Calculated properties

Q: What does DFT (r2SCAN) give for Mg3GaSn4 in Pmmm (+0.5% biaxial strain in the (001) plane)?
A: The first-shell Ga bond distance (max.) is 3.230 Å.

Q: What does DFT (r2SCAN) give for In5GaN5As in Cm ((001) biaxial strain, ε = -1%)?
A: The first-shell Ga bond distance (max.) is 2.095 Å and the strain perpendicular to the (001) plane is 0.969 %.

Q: What does DFT (r2SCAN) give for beta-AgGaO2?
A: The first-shell Ga bond distance (max.) is 1.853 Å.

Task: estimate the DFT (r2SCAN) result for Ni3Cu2Ga in Cmmm (+2% uniaxial strain along [001]).
Answer: first-shell Ga bond distance (max.) 2.589 Å and mean strain normal to the load axis -0.885 %

Task: estimate the hybrid DFT (HSE06) result for RuGa2 in Fddd ((001) biaxial strain, ε = +0.5%).
Answer: first-shell Ga bond distance (max.) 2.799 Å and strain perpendicular to the (001) plane -0.304 %

Q: What does hybrid DFT (HSE06) give for ordered In0.625Al0.125Ga0.25P0.125As0.875 in Pm ((100) biaxial strain, ε = -4.5%)?
A: The first-shell Ga bond distance (max.) is 2.476 Å and the strain perpendicular to the (100) plane is 3.224 %.

Q: What does DFT (r2SCAN) give for Y4Pt3Ga in Pmm2 ((001) biaxial strain, ε = -1%)?
A: The first-shell Ga bond distance (max.) is 3.136 Å and the strain perpendicular to the (001) plane is 1.109 %.